{"compound": "CuKH₃", "space_group": "I4/mcm", "system": "-1.5% (001) biaxial strain", "method": "PET-OMAD-S (machine-learned potential)", "lowest zone-centre optic mode frequency (negative when imaginary) [1/cm]": 92.32}
{"compound": "NaAu3O2", "space_group": "P-3m1", "method": "MACE-MPA-0 (machine-learned potential)", "enthalpy of formation [eV/atom]": -0.31}
{"compound": "MoWTaN₃", "space_group": "P6̄m2", "method": "DFT (PBEsol)", "enthalpy of formation [eV/atom]": -0.69}
{"compound": "Ni3Ag3Sn2", "space_group": "Pm", "method": "DFT (PBE)", "enthalpy of formation [eV/atom]": 0.02}
{"compound": "Zn4SSe2Te", "space_group": "Amm2", "method": "Stillinger-Weber (force field)", "remark": "without LO-TO splitting", "highest optical phonon frequency at Γ [1/cm]": 414}
{"compound": "TaN", "space_group": "P6₃/mmc", "expt.": "TaN (hexagonal): formation enthalpy -251 kJ/mol (298 K)", "method": "DFT-LDA", "remark": "doubtful: it includes the strain energy of another functional's geometry", "enthalpy of formation [eV/atom]": -1.40}
{"compound": "ordered ZnS₀.₇₅Te₀.₂₅", "space_group": "P3m1", "method": "PBEsol+D3", "bulk elastic modulus [GPa]": 78}
{"compound": "Mn₂LiO₃", "space_group": "C2/c", "system": "+2% (100) biaxial strain", "method": "DFT (PBEsol)", "remark": "not the ground state", "maximum first-shell bond length around lithium [Å]": 2.175, "εzz (z normal to the (100) plane) [%]": -1.783}
{"compound": "Nb₃Ta₄C₇", "space_group": "R3m", "method": "PET-OMat-S (machine-learned potential)", "enthalpy of formation [eV/atom]": -0.59}
{"compound": "ordered Sc₀.₇₅In₀.₂₅N", "space_group": "C2/m", "system": "ordered C2/m structure with 46% unlike-atom pairs", "method": "DFT (PBE)", "remark": "doubtful: it includes the strain energy of another functional's geometry", "enthalpy of formation [eV/atom]": -1.31}
{"compound": "MoWSSe₃", "space_group": "P3m1", "system": "+2% biaxial strain parallel to (0001), zero out-of-plane strain", "method": "PBE+D3(BJ)", "strain energy per atom [meV/atom]": 11.00, "average in-plane stress (tensile positive) [GPa]": 4.558}
{"compound": "HfO₂", "space_group": "Pca2₁", "system": "+2% (001) biaxial strain", "method": "DFT-LDA", "electron effective mass [m_0]": 1.75}